Calculated properties

Task: estimate the r2SCAN with spin–orbit coupling result for Cu2HfIn [Fm-3m] (r2SCAN-relaxed structure).
Answer: ρ₀ × λ, isotropic constant electron mean free path 12.6 ×10⁻¹⁶ Ω m²